Computed values

Within r2SCAN meta-GGA, hexagonal Hf<sub>6</sub>In<sub>2</sub>Pd [P-62m, hexagonal] is found to have a field gradient Vzz (Pd) of 19.3 ×10²¹ V/m², a field gradient's asymmetry (Pd) of 0.00, a quadrupole coupling size (Pd) of 309 MHz, a highest NQR line (Pd) of 92.6 MHz, a field gradient Vzz (In) of 17.1 ×10²¹ V/m² and a field gradient's asymmetry (In) of 0.00.